First-principles data

[r²SCAN, harmonic] Mo3LiN4 (space group R3m): lowest Γ-point optical phonon frequency (r2SCAN, negative if imaginary) = 95 cm-1, highest optical phonon frequency at the Gamma point calculated with r2SCAN without LO/TO splitting = 733 cm-1, lowest r2SCAN phonon frequency at zone-boundary points q = G/2 (negative if imaginary) = 36 cm-1, max. imag. phonon freq. (r2SCAN, listed as negative, 0 if none) = 0 cm-1, r²SCAN maximum phonon frequency ω_max = 733 cm-1, average phonon frequency (r2SCAN) = 407 cm-1
[the Bethe-Salpeter equation for an X-ray absorption spectrum (on r²SCAN's bands)] MgAl14O18(NO3)2(OH)6 (space group P-1), element: N: X-ray absorption cross section at the first maximum of the nitrogen K edge from the Bethe–Salpeter equation = 7.27 Mb
[Boltzmann equation in PET-OMat, on a structure that the potential relaxed and DFT didn't] Nb3NiBiPb3O13 (space group Cc), temperature: 300: direction-averaged lattice thermal conductivity at 300 K from the phonon BTE with a machine-learning interatomic potential = 0.92 W/m·K, lattice contribution to the thermal conductivity at 300 K, maximum over all directions (Boltzmann transport, machine-learnt potential) = 1.01 W/m·K, lattice thermal conductivity along the least conductive direction at 300 K (BTE, machine-learned potential) = 0.81 W/m·K, ratio of maximum to minimum directional lattice thermal conductivity at 300 K from the Boltzmann transport equation with a machine learning interatomic potential = 1.25, Tr(κL)/3 of the isotope-pure crystal at 300 K from the phonon Boltzmann equation with an ML interatomic potential = 0.92 W/m·K, average phonon linewidth-to-frequency ratio at 300 K from the Boltzmann transport equation with a machine-learned interatomic potential = 5.37 %
[r²SCAN] HfO2 (space group Pa-3): ΔHf = -3.65 eV/atom; vs lab value: HfO2 (phase not stated): formation enthalpy -1113.7 kJ/mol
[Kwant, on bands from HSE06 with spin-orbit coupling] SnGa2BeAs4 (space group I-42m): peak forward tunneling current density = 1.2 log₁₀ of A/cm², tunnelling resistance at zero bias = -3.1 log₁₀ of Ω cm², tunnelling current at a reverse bias of 0.3 V = 3.8 log₁₀ of A/cm²
[GGA-PBEsol] Ni7Sr8H24 (space group Pm-3m): atomic volume = 9.9 Å³/atom
[HSE] GaBe2LiSe4 (space group I-4), temperature: 300: BTE-calculated κ_latt in the direction of easiest heat flow at 300 K (DFT-HSE06) = 20.53 W/m·K, orientation-averaged phonon thermal conductivity at 300 K excluding phonon-isotope scattering (BTE with the HSE06 hybrid functional) = 21.37 W/m·K, proportion of heat-carrying phonon scattering due to 4-phonon interactions at 300 K (Peierls-Boltzmann equation, HSE06 hybrid functional) = 6.1 %, Λ50 at 300 K (phonon BTE, HSE06) = 158.2 nm, lattice thermal conductivity κa at 300 K (Boltzmann transport, HSE06 hybrid functional) = 20.53 W/m·K, b-axis lattice thermal conductivity at 300 K (HSE06, phonon BTE) = 20.53 W/m·K
[PBE0] Al5Er3O12 garnet (remark: without LO-TO splitting): highest phonon wavenumber at q = 0 (without LO–TO splitting) = 882 cm-1